PBEsol run on Mg2InN in P6_3/mmc, (11-20) facet, 4.8 Å film finished: work function = 4.09 eV
TM run on Ba2Sr4Bi3O2 in I4/mmm, (100) surface, 7.6 Å film finished: work function = 2.97 eV
vdW-DF-cx run on Ti3Ru2 in P4/mmm, (110) surface, 6.5 Å film finished: work function = 4.10 eV
MVS run on Sc2TiAs3 in I4/mmm, (110) facet, 8.0 Å film finished: work function = 4.01 eV
TASK run on Pt4Ag in C2/m, (001) facet, 12.0 Å film finished: work function = 5.49 eV
r2SCAN+rVV10 run on Co3Ga in I4/mmm, (100) facet, 3.6 Å film finished: work function = 4.45 eV
vdW-DF-C09 run on MnPd4 in I4/m, (001) facet, 5.9 Å film (remark: not the ground state; doubtful) finished: work function = 4.94 eV
mBEEF run on LuCuAs2 in P4/nmm, (100) surface, 5.7 Å film finished: work function = 4.70 eV
HSE06 run on Y7Pd2Se2 in Imm2, (010) facet, 15.2 Å film finished: work function = 3.60 eV
HSE06 run on InSn in P-6m2, (11-20) facet, 19.4 Å film (remark: doubtful: the cells may differ in a second way, such as a distortion that only some of them made, so their differences needn't come from the stated change) finished: work function = 3.97 eV
PBEsol run on Pd5Ag7 in C2/m, (100) facet, 12.9 Å film finished: work function = 4.98 eV
PBEsol run on Mn2AlSi in P4/mmm, (110) facet, 6.1 Å film finished: work function = 4.81 eV
r²SCAN run on Rh2Ni3 in Immm, (001) surface, 6.4 Å film finished: work function = 4.51 eV
r²SCAN run on CaLa2Te3 in P-3m1, (10-10) facet, 15.5 Å film finished: work function = 3.22 eV
PBEsol run on WMo4Si3 in I4/mcm, (101) surface, 6.6 Å film finished: work function = 4.49 eV
PBEsol run on VNi2Zn in P4/mmm, (110) surface, 7.2 Å film finished: work function = 4.65 eV
PBEsol run on SrY4Rh5 in P4/mmm, (110) facet, 9.6 Å film finished: work function = 3.44 eV
r²SCAN run on RhB in P63/mmc, (10-10) surface, 8.7 Å film finished: work function = 4.29 eV
HSE06 run on Ti6Sn2O in Fm-3m, (111) facet, 14.3 Å film finished: work function = 4.35 eV
SOGGA run on Ba3Pd3Cu in C2/m, (001) facet, 14.9 Å film finished: work function = 2.48 eV
HSE12 run on FeRhPd in P4/nmm, (110) surface, 5.7 Å film (remark: doubtful) finished: work function = 4.57 eV
r2SCAN+SOC run on TiNb4Ge3 in I4/mcm, (101) surface, 11.2 Å film finished: work function = 4.09 eV
BEEF-vdW run on MoRuAl in I4mm, (110) facet, 10.4 Å film finished: work function = 4.78 eV
BEEF-vdW run on MgAu6Zn5 in Immm, (001) facet, 13.1 Å film finished: work function = 4.94 eV
HSE06 run on Ir5Rh in Amm2, (110) surface, 3.5 Å film finished: work function = 4.91 eV
vdW-DF3-opt1 run on TaCu in P4/nmm, (101) surface, 10.4 Å film finished: work function = 4.76 eV
SOGGA run on Cu2SnBi in P-3m1, (10-10) facet, 11.0 Å film finished: work function = 4.16 eV
HSEsol run on NbTe2 in P-6m2, 2D sheet, 3 layers finished: work function = 5.35 eV
HSE06 run on Sc6Zr2Ag, (10-10)-oriented film, about 15 Å thick (on the ordered crystal's own axes), with Hf for the outermost Sc finished: work function = 3.85 eV
vdW-DF2 run on Sr2O5I in C2, (001) facet, 5.6 Å film finished: work function = 3.41 eV
PBEsol run on Sc5ZrRh6 in Cmmm, (010) facet, 20.2 Å film finished: work function = 3.97 eV
r²SCAN run on Pt2Ag3 in P42/m, (001) surface, 8.0 Å film finished: work function = 4.93 eV